HSE06 predicts that an O vacancy–NH complex near the amorphous SiO2/amorphous InGaZnO4 interface (model 2) (1.3 Å from interface 2 on the amorphous InGaZnO4 side) (remark: one site in one model; a lower structure may be missing; the passivant doesn't stay bonded at the defect; includes a wider rearrangement of the stack; an unsure charge correction; not checked against measurements) has a NH binding energy Eb (free-radical reference, EF at the a-InGaZnO4 VBM, positive = bound) of 10.88 eV and a NH binding energy Eb (vs. free radical, positive = bound, EF at a-InGaZnO4 midgap) of 5.63 eV.